First-principles data

Crystal, Space group, Case, Method, Remark, Result
hafnium orthosilicate, I41/amd, "(Al_Si–Ti_Hf) defect complex, charge +1, spin 1, about C1 symmetry, nucleus: Al with 4 O at 1.69 to 1.80 Å, part of the defect, 1.8 Å from the atom with the most spin", DD-PBE0 on HSE06 geometries, -, quadrupole coupling constant C_Q(²⁷Al) -14.5 MHz; ∫(ρ↑ − ρ↓) dV over the atom's Voronoi cell -0.006 electrons
"Y- and P-codoped o-Hf0.5Zr0.5O2 (Pca2₁), Y at 3.12% and P at 3.12% of the cation sublattice", -, "stress-free, one quasi-random Hf15Zr15YPO64 cell, uniform polarization reversal through the tetragonal structure", PBEsol, not checked against measurements, "ΔE between final and initial polarization states, E_final − E_initial, with dopants kept on their original sites -4.2 meV per formula unit; c-axis spontaneous polarization, half the polarization change on switching 43.0 μC/cm2"
reaction in which HO2⁻ in water oxidizes the silicon–silicon bond of the Si model cluster SiF3-SiH2SiH3, -, "3 further explicit waters, etchant at 1 mol/L, multistep oxidation", ωB97M-V/SMD//B3LYP-D4, "this method missed its lab check; no saddle was found, so a constrained structure stands in for it", electronic energy of TS1 (Si–O bond formation and H transfer) relative to the separated reactants -28.6 kJ/mol
dissociation of adsorbed CCHCHCHO into adsorbed CHCHCHC and O on Pt(111), -, -, optB88-vdW//rev-vdW-DF2, not checked against measurements, ΔE_rxn (species adsorbed separately) 0.47 eV
a-In–Ga–Zn–O with cation ratio In:Ga:Zn = 1:1:2, -, "Ga atom (with a share of the trapped electrons; neighbours O at 1.85, 1.90 and 1.92 Å; nearest metal Zn at 2.57 Å; 1.43 Å from the defect) at an O vacancy (charge 0; the missing O was bonded to 1 Ga and 3 Zn; nearest metals Ga at 1.4 Å, Zn at 1.7 Å, Zn at 1.7 Å, Zn at 2.3 Å and Zn at 3.3 Å)", LAK on r²SCAN geometries, such values missed their lab check; a learned potential made the glass, C_Q(⁷¹Ga) -16.1 MHz; EFG tensor asymmetry 0.52
gas-phase dissociative ionization e⁻ + PCl2(NEt2) → PCl2 + NEt2⁺ (rearranged) + 2 e⁻, -, -, CCSD(T)//ωB97X-D3(BJ), not checked against measurements, thermochemical threshold at 0 K 8.27 eV
germanium, -, "Cr_Ge, at the measured lattice, charge -1, spin 3/2, about C3v symmetry, nucleus: Ge with 4 Ge at 2.42 to 2.45 Å, 4.12 Å from the atom with the most spin, mean of 3 alike", HSE06, "may be spin-contaminated; sensitive to the k-mesh; rough, as it's sensitive to the k-mesh; the isotropic part lacks core polarization", isotropic ⁷³Ge hyperfine constant -6.93 MHz; ⁷³Ge axial hyperfine parameter b (defined by A∥ = a + 2b) -0.19 MHz
Al1 Sc1, Pm-3m, "free-standing 1.43 nm thick (110) film, 6 atomic layers, 300 K, current along [001]", PBEsol on rescaled r²SCAN geometries, not checked against measurements, ballistic conductance normalised to width 6.83 G₀/nm; specific ballistic conductance G_b/A 0.373 ×10¹⁵ S/m²; ballistic G/A as a fraction of the bulk value 1.00; conductivity relative to bulk at the same constant relaxation time 0.917